We ran hybrid DFT (HSE06) on trigonal Cu2Mg2Ba3P4 (P-3m1) and found that its ΔH_f is -0.96 eV/atom.

We ran r2SCAN-L on tetragonal ordered NaAl0.5Ga0.5Se2 (I-4) and found that its cell volume per atom is 25.9 Å³ per atom.